PBE0-D3(BJ) gives gaseous Mo(OMe)5 a molecular dipole of 1.13 D, an E(HOMO) of -5.62 eV, a calculated E<sub>gap</sub> (HOMO-LUMO) of 3.47 eV, a zero point energy of 550.5 kJ/mol, a standard molar entropy at 298 K of 570 J/(mol K) and a harmonic frequency of the strongest IR band of 1106 cm-1.
r2SCAN+rVV10//rev-vdW-DF2 gives the surface reaction CH<sub>3</sub>CO_ads → CH<sub>3</sub>_ads + CO_ads on Ru(0001) with an O precoverage of 13.8 × 10¹⁴ atoms/cm² (slab cell with a surface area of 1.02 nm²) (remark: the same calculation in rev-vdW-DF2 missed its lab check on clean surfaces' barriers; the layer rearranges into a higher form than its reference, and a lower one may exist) an intrinsic activation energy of the surface step, from the adsorbed reactant of 1.18 eV, an E<sub>a</sub> of the reverse step, with the products adsorbed apart as the reference of 0.80 eV and a ΔE<sub>TS</sub> relative to the clean surface (gas-phase reference for both) of 1.80 eV.
r2SCAN-D4//ωB97X-D3(BJ) gives the gas-phase ion-pair formation e⁻ + SeMe(vinyl) → Se(vinyl)⁻ + CH3⁺ + e⁻ (remark: not checked against measurements) a thermochemical threshold at 0 K of 10.53 eV.
r2SCAN+rVV10 gives initially bare CoSi2(111), ending in a Si-Co-Si trilayer, after adsorbing 24.6 F per nm² (1.10 nm² slab cell) (remark: a rebuilt layer, which a real surface needn't reach) a broken backbonds per supercell of 33.
transition-state theory on ωB97M-V//r2SCAN+rVV10 gives the reaction [C4H11O3P]* + Ru(tmm)(CO)3 → [C4H11O3P]Ru(tmm)(CO)2* + CO (Ru(tmm)(CO)3 = tricarbonyl(trimethylenemethane)ruthenium) at a full inhibitor layer of butylphosphonic acid (bound by BuPO3H2 + OH* → PC4H10O3* + H2O; 4.5 per nm²) on hydroxylated m-ZrO<sub>2</sub>(-111) with 4.5 bridging OH/nm² (1.33 nm² surface unit cell, gas-phase pressure of 10 Pa) (remark: not checked against measurements; an unconfirmed saddle; the reference layer relaxed to a lower form; with estimated vibrations) an activation energy for reaction out of the adsorbed state from the Arrhenius equation at 250 °C of 1.78 eV, a lg(k/s⁻¹) for the reaction starting from the adsorbed state, 250 °C of -3.9, a log k<sub>b</sub> (base 10, backward reaction, s⁻¹) at 250 °C of 9.3 and a log10 of the reactive sticking coefficient at 250 °C of -17.5.
r²SCAN gives an O atom (bonded to 1 In, 1 Ga and 2 Zn at 1.87 to 2.38 Å) in amorphous InGaZnO<sub>4</sub> with a low mass density of 5.24 g cm⁻³ (defect-free quenched configuration #8) (remark: such values missed their lab check; a learned potential made the glass) a C_Q (e²qQ/h) of ¹⁷O of -3.17 MHz and a quadrupolar asymmetry parameter η<sub>Q</sub> of 0.82.
r2SCAN+rVV10 gives the reaction Si-C + H2O → Si-OH + H-C of one molecule with one Si-C bond in organosilicate glass (SiCOH) with 25% of the bridging O atoms replaced by CH<sub>2</sub> (Si<sub>32</sub>C<sub>16</sub>O<sub>48</sub>H<sub>32</sub> supercell) (at the saddle point for cleavage of one 1.84 Å bond selected for a low-lying TS, attacked Si coordinated to 2 O and 2 C, departing C to 2 H and 2 Si at 105°, 113° and 122° relative to that bond) (remark: the glass is a bond-switching model) a net charge on the attacked Si by Bader partitioning of 3.08 e, a Bader charge on the leaving C atom of -1.32 e, a Bader charge on the O atom of the molecule of -1.38 e and a QTAIM charge of the transferred H atom of 0.46 e.
r2SCAN + Kubo-Greenwood on PBEsol geometries predicts that randomly distributed Ti_Si substitutional defects in orthorhombic TiSi [Pnma] (c = 3.1/100 per lattice site, or 6% relative to Si sites only, static ions, directional average) (remark: not checked against measurements; may be somewhat high, as the method gives the perfect crystal a resistivity too; the host has few or slow carriers, so it may be off severalfold; run without spin, though such a defect may be magnetic) has a residual resistivity ρ<sub>0</sub> of 156 micro-ohm cm and a residual resistivity per unit defect concentration of 50 μΩ cm per % of sites.